r2SCAN+rVV10 run on monoclinic BaNO2V (#8) finished: E_f = -2.4 eV atom⁻¹
DFT-r2SCAN run on Nb2Mo2O11 (R-3m) finished: net spin moment = 0.0 μ_B/atom
DFT-r2SCAN run on tetragonal Mn2MoO5 (#141) finished: E_f = -2.0 eV atom⁻¹
DD-r2SCANH with spin-orbit coupling run on tetragonal AgIn2LiTe4 (#82) finished: DD-r2SCANH minimum direct gap minus fundamental gap = 0.00 eV